Crystal & Symmetry & Theory & Remark & Formation energy referenced to the C2/m phases of Lu4Co2Sn5 and La4Co2Sn5 [meV/atom] \\
\hline
La2Lu2Co2Sn5 & Cm, monoclinic & SCAN+rVV10 & doubtful: it includes the strain energy of another functional's geometry & 30.03 \\